{"formula": "β-LiSn", "sg": "I41/amd", "case": "(001) surface, 17.1 Å film", "xc": "HSE06 hybrid DFT", "DOS near EF (about ±0.2 eV) [states/eV per atom]": 0.334}
{"formula": "YCuIn", "sg": "P-62m", "case": "(10-10) surface, 6.4 Å film", "xc": "HISS", "DOS near EF (about ±0.2 eV) [states/eV per atom]": 0.874}
{"formula": "WTaS4", "sg": "Pmmn, No. 59", "case": "two-dimensional crystal, 2 layers", "xc": "rVV10", "DOS near EF (about ±0.2 eV) [states/eV per atom]": 0.433}
{"formula": "CrSb3S8", "sg": "R-3m, No. 166", "case": "two-dimensional crystal, 1 layer", "xc": "MS0", "DOS near EF (about ±0.2 eV) [states/eV per atom]": 0.271, "spin polarisation in the vicinity of the Fermi level [%]": -1.32, "largest local spin magnetic moment μ_spin [μ_B]": 2.625}